gas-phase reaction InMe2(CF3) → InMe(CF3) + Me by PBE0-D3(BJ) → In-C distance to the leaving ligand in the reactant 2.145 Å, total Wiberg-Mayer bond order to the leaving ligand 0.87, relaxed force constant of the bond that breaks 195 N/m, Bader charge on the leaving ligand in the reactant -0.36 e, electronic dissociation energy to unrelaxed fragments 305 kJ/mol